Calculated properties

According to PBE, Ti8Si5Ge3 (C2/m) (-3% biaxial strain in the (100) plane) has a strain energy per atom of 18.40 meV/atom and a mean in-plane stress (negative in compression) of -6.876 GPa.
At the PBE level, high-temperature clinoenstatite (MgSiO3) (C2/c) (-2% uniaxial strain along [001]) shows a strain energy per atom of 2.517 meV/atom and a σ_uniaxial (tensile > 0) of -3.394 GPa.
At the MACE-MPA-0 (machine-learned potential) level, ordered Sn0.2Si0.8C (No. 156) (+1% uniaxial strain parallel to [0001]) shows a strain energy per atom of 1.502 meV/atom and a σ_uniaxial (tensile > 0) of 4.091 GPa.
According to PET-MAD-S 1.6 (machine-learned potential), Ag2NiSn (No. 129) (+3% isotropic strain within the (110) plane) has a strain energy per atom of 6.965 meV/atom and a mean in-plane stress (negative in compression) of 2.306 GPa.
According to SevenNet-l3i5 (machine-learned potential), WC-type VN (P-6m2) (+3% uniaxial strain along [1-100]) has a strain energy per atom of 10.30 meV/atom and a σ_uniaxial (tensile > 0) of 12.69 GPa.
According to PET-OMat-S (machine-learned potential), zircon (ZrSiO4) (-0.75% isotropic strain within the (001) plane) has a strain energy per atom of 1.371 meV/atom and a mean in-plane stress (negative in compression) of -2.660 GPa.
According to r2SCAN, AgCuIn4 (I422) (+3% uniaxial strain along [001], other dimensions held) (remark: doubtful) has a strain energy per atom of 4.389 meV/atom.
According to PET-MAD-S 1.6 (machine-learned potential), SrAg2Si2 (No. 139) (+1% isotropic strain within the (001) plane) has a strain energy per atom of 1.387 meV/atom and a mean in-plane stress (negative in compression) of 1.086 GPa.